Q: What does r2SCAN give for ThNiP (space group No. 194)?
A: The density ρ is 9.69 g/cm3, the formation energy with respect to competing phases is -48 meV per atom, the atomization energy per atom is 5.96 eV per atom and the density of states at the Fermi level is 0.77 per eV per atom.

Q: What does G0W0 with spin-orbit coupling give for Rb4CaCl6 (space group No. 167)?
A: The theoretical bandgap is 8.26 eV.

Task: estimate the HSE06 result for SmErCl6 (space group No. 147) (remark: 4f levels left out).
Answer: theoretical bandgap 5.33 eV

Q: What does r²SCAN+rVV10 give for BeSc2CS2 (space group No. 160)?
A: The theoretical bandgap is 0.77 eV.

Task: estimate the optB86b-vdW result for TlAgS (space group C2/m).
Answer: density ρ 7.59 g/cm3

Task: estimate the r2SCAN result for Re2CoB2 (space group No. 71).
Answer: modulus of elasticity in shear 172.2 GPa and Young's modulus E 449 GPa

Task: estimate the r2SCAN result for ScIrS3 (space group R-3).
Answer: volume 18.6 Å³/atom

Task: estimate the r2SCAN result for Cs2Zn3N2S (space group No. 15).
Answer: volume 23.8 Å³/atom

Q: What does r2SCAN give for NaLi4Cu3O12 (space group No. 12)?
A: The volume is 9.7 Å³/atom.

Task: estimate the HSE06 result for Ca3InN3 (space group No. 176).
Answer: theoretical E_g^dir 1.80 eV

Q: What does HSE06 give for Rb2PdAu2(CN)4 (space group No. 2)?
A: The theoretical E_g^dir is 3.63 eV, the theoretical E_g^SOC is 3.56 eV and the density ρ is 3.87 g/cm3.

Task: estimate the r²SCAN+rVV10 result for VOF (space group No. 29).
Answer: theoretical bandgap 0.12 eV

Task: estimate the constrained RPA (on r²SCAN's bands without spin) result for Sr2ZrNbO6 (space group P21/c) (bands: r2scan).
Answer: constrained-RPA on-site interaction U for the frontier d manifold 2.6 eV, cRPA Hund's coupling J for the frontier d bands 0.23 eV, U/W (cRPA, frontier d bands) 1.53 and ratio (cost of electron transfer between two ions)/(orbital broadening by hopping) 1.20

Q: What does r²SCAN+rVV10 give for BiAlPoTe4 (space group No. 82)?
A: The magnetic moment is 0.00 μB/atom.

Task: estimate the r²SCAN+rVV10 result for CsPbBiBr6 (space group P-1).
Answer: density ρ 5.31 g/cm3 and atomization energy per atom 2.88 eV per atom

Task: estimate the r²SCAN+rVV10 result for Nb2CS MAX phase (space group P63/mmc).
Answer: density ρ 6.96 g/cm3, formation energy with respect to competing phases 1 meV per atom, atomization energy per atom 7.06 eV per atom and density of states at the Fermi level 0.42 per eV per atom